Compound; Space group; Case; Method; Remark; Result
tetragonal Ti5Rh4Al; P4/mmm; -; DFT-LDA; -; "DOS within ~0.2 eV of E_F 1.150 states/eV per atom; C11 180.3 GPa; C12 234.1 GPa; C13 169.2 GPa; C33 239.8 GPa; C44 60.94 GPa"
2H-tantalum disulfide; -; -; r²SCAN+D3(BJ); -; DOS within ~0.2 eV of E_F 0.760 states/eV per atom
monoclinic Al4PAsSb2; Cm; +3% uniaxial deformation along [001]; DFT (PBEsol); -; conduction-band effective mass 0.33 mₑ
La6C2BiSb; Fm-3m; -; mBEEF; -; mean atomic volume 27.7 A^3/atom
tetragonal WIr2Co; P4/mmm; -; r2SCAN meta-GGA; -; mean atomic volume 13.6 A^3/atom
Bi4Sb2Te9; Cm; -; r²SCAN+D3(BJ); -; formation enthalpy -0.22 eV per atom
triclinic TiGeSe4O12; P-1; -; r2SCAN meta-GGA; -; formation enthalpy -1.42 eV per atom
rhombohedral Na2LiWO3Cl3; R3; -; HLE16; doubtful; conduction-band effective mass 5.59 mₑ